Computed values

When a (11$\bar{2}$0)-oriented hexagonal Pt$_2$SrSi surface (P6$_2$22, No. 180) (10.3 Å film) is calculated with DFT (r2SCAN), the density of electronic states g(E) within roughly 0.2 eV on either side of the Fermi level is 0.304 states/eV per atom. We ran vdW-DF-cx on the (100) surface of NiFe (P4/nmm) (4.9 Å film) and found that its density of electronic states g(E) within roughly 0.2 eV on either side of the Fermi level is 1.373 states/eV per atom, its DOS spin polarization near E$_F$ is -69.53 % and its largest on-site spin moment is 2.886 Bohr magnetons. When orthorhombic CrV (Imma, No. 74) is calculated with DFT-LDA, the density of electronic states g(E) within roughly 0.2 eV on either side of the Fermi level is 0.778 states/eV per atom and the average v$_F$ is 4.200 10⁵ m/s. When a (001)-oriented film of CoIr$_3$Ru (about 10 Å thick (on the ordered crystal's own axes), with Ni for the outermost Ir) is calculated with DFT (PBEsol), the density of electronic states g(E) within roughly 0.2 eV on either side of the Fermi level is 1.460 states/eV per atom, the DOS spin polarization near E$_F$ is -2.54 % and the largest on-site spin moment is 1.331 Bohr magnetons.